DFT results

compound  space group  case  functional  remark  result
Cd3Ag2Au4  C2/m  -  r2SCAN+D3(BJ)  -  density of states within about 0.2 eV of the Fermi energy 0.304 states/eV per atom
Pt4LaBa  F-43m  -  optPBE-vdW  -  density of states within about 0.2 eV of the Fermi energy 0.713 states/eV per atom
theta-Al2Cu  I4/mcm  +1.2% biaxial strain in the (100) plane  DFT (r2SCAN)  -  density of states within about 0.2 eV of the Fermi energy 0.323 states/eV per atom; strain-induced change in total energy 2.477 meV atom⁻¹; half-trace of the in-plane stress tensor (compression negative) 2.370 GPa
Pd3Ni  Cmmm  on the lattice of PtPd3  hybrid DFT (HSE06)  -  density of states within about 0.2 eV of the Fermi energy 0.446 states/eV per atom; spin polarization near the Fermi level -50.60 %; GH 52.28 GPa; Young's modulus E in the Hill approximation 138.9 GPa; maximum atom-resolved spin moment 1.458 Bohr magnetons; Poisson's ratio νH in the Hill approximation 0.328
Hf2Ge  I4/mcm  -  WC  -  density of states within about 0.2 eV of the Fermi energy 0.416 states/eV per atom
Ga5CoLa  P4/mmm  -  DFT (r2SCAN)  -  density of states within about 0.2 eV of the Fermi energy 0.324 states/eV per atom
NbTe  P63/mmc  -  DFT (r2SCAN)  -  density of states within about 0.2 eV of the Fermi energy 0.435 states/eV per atom; mean carrier speed at the Fermi energy 4.176 10⁵ m/s
BaZnCd6  P4/mmm  -1% biaxial strain in the (110) plane  DFT (r2SCAN)  -  density of states within about 0.2 eV of the Fermi energy 0.458 states/eV per atom; strain-induced change in total energy 0.830 meV atom⁻¹; half-trace of the in-plane stress tensor (compression negative) -0.595 GPa
CoGdGe3  I4mm  on the lattice of LaCoGe3  HISS  -  density of states within about 0.2 eV of the Fermi energy 0.234 states/eV per atom; spin polarization near the Fermi level -7.41 %; maximum atom-resolved spin moment 7.117 Bohr magnetons
TiNb2VN4  P3m1  -  TM  doubtful: the average over energy may be far from the value at the Fermi level itself, and can even change the other way  density of states within about 0.2 eV of the Fermi energy 0.494 states/eV per atom
Hf4BO3  Pm-3m  on the lattice of Hf4BN3  hybrid DFT (HSE06)  -  density of states within about 0.2 eV of the Fermi energy 0.333 states/eV per atom
LiMnI4  P2/m  -  rev-vdW-DF2  -  density of states within about 0.2 eV of the Fermi energy 0.321 states/eV per atom; spin polarization near the Fermi level 97.38 %; maximum atom-resolved spin moment 3.789 Bohr magnetons
AuCaO2  Cmmm  on the lattice of SrAuO2  GAM  -  density of states within about 0.2 eV of the Fermi energy 0.108 states/eV per atom
Hf2GeAs3  P-4m2  -  SG4  -  density of states within about 0.2 eV of the Fermi energy 0.316 states/eV per atom
Ni3IrCa2P4  P-4m2  -  HISS+SOC  -  density of states within about 0.2 eV of the Fermi energy 0.368 states/eV per atom
RuCrV6  Cmmm  at 5 GPa  vdW-DF2  -  density of states within about 0.2 eV of the Fermi energy 1.010 states/eV per atom
Pd5Hf  Cmmm  -  DFT-PBEsol  -  density of states within about 0.2 eV of the Fermi energy 0.443 states/eV per atom
TaRuNiPt  Pmmm  -  DFT-PBEsol  -  density of states within about 0.2 eV of the Fermi energy 0.770 states/eV per atom; mean carrier speed at the Fermi energy 2.838 10⁵ m/s
LuCo2In  Pmma  -  AM05  -  density of states within about 0.2 eV of the Fermi energy 1.349 states/eV per atom; spin polarization near the Fermi level -60.82 %; maximum atom-resolved spin moment 1.431 Bohr magnetons
In2CuAuO2Se2  P-4m2  on the lattice of AuCuBi2O2Se2  hybrid DFT (HSE06)  -  density of states within about 0.2 eV of the Fermi energy 0.128 states/eV per atom
V6C3B  R3  on the lattice of V6C3N  DFT (r2SCAN)  -  density of states within about 0.2 eV of the Fermi energy 0.504 states/eV per atom
Ag5In2Sn2  P-3m1  at 0.5 GPa  DFT-PBEsol  doubtful: the average over energy may be far from the value at the Fermi level itself, and can even change the other way  density of states within about 0.2 eV of the Fermi energy 0.279 states/eV per atom
Al5NiRu4  C2/m  -  DFT (r2SCAN)  -  density of states within about 0.2 eV of the Fermi energy 0.434 states/eV per atom
Al5CuNi2  Imm2  -  r2SCAN+rVV10  -  density of states within about 0.2 eV of the Fermi energy 0.363 states/eV per atom